Computed values

TM predicts that the (100) surface of TaTi2Si3 [P2/m] (5.6 Å film) has a density of states within about 0.2 eV of the Fermi level of 0.853 states/eV per atom.
HSE06 predicts that a (10-10)-oriented surface of Al3 Au1 Pt2 Zr3 [P-62m] (film thickness 17.7 Å) has a density of states within about 0.2 eV of the Fermi level of 0.358 states/eV per atom.